First-principles data

formula  case  method  remark  binding energy of N to the surface with respect to gaseous NH₃ minus 3/2 H₂ (negative when exothermic) [eV]
N adsorbed on Sc-terminated ScSi(010)  axes c < a < b, 1.7 N atoms/nm², most stable site  rev-vdW-DF2  this method missed its lab check on pure metals; run without spin, though it may be magnetic  -0.08